compound	case	functional	remark	F 1s core-level shift (CLS) from the line of F bound to C in gas-phase CHF3 [eV]
HfO2(-111) (monoclinic, fluorinated, F coverage 18.3 nm⁻²)	F atom (bonded to C, and to Hf of the surface) of intact adsorbed CHF3, adsorbed at an areal density of 0.76/nm²	PBEsol ΔSCF on r²SCAN+rVV10 geometries	not checked against measurements; the surface is metastable, as it has a lower form	-0.51